formula & case & functional & remark & result \\
\hline
Al/Cu-terminated η2-CuAl(001) slab (axes b < c < a) with adsorbed OH & simulation cell of 1.23 nm² in the surface plane & r2SCAN+rVV10//rev-vdW-DF2 & not checked against measurements; the surface itself rearranges; may be far too high, as forms that rebuild the surface were set aside & E$_f$ per adsorbate at 10.6 nm⁻² (average, referenced to H$_2$O(g) and H$_2$(g)) -1.44 eV \\
an adlayer of acac on Ir(100) & 1.19 nm² cell, acac: acetylacetonate & RPBE//rev-vdW-DF2 & not checked against measurements & E$_f$/adsorbate (mean) at 0.8 per nm², gas references CH$_4$, H$_2$O and H$_2$ 6.08 eV; E$_f$/adsorbate (mean) at 1.7 per nm², gas references CH$_4$, H$_2$O and H$_2$ 6.04 eV; E$_f$/adsorbate (mean) at 2.5 per nm², gas references CH$_4$, H$_2$O and H$_2$ 6.59 eV; E$_f$/adsorbate (mean) at 3.4 per nm², gas references CH$_4$, H$_2$O and H$_2$ 6.97 eV; E$_f$/adsorbate (mean) at 5.0 per nm², gas references CH$_4$, H$_2$O and H$_2$ 7.69 eV \\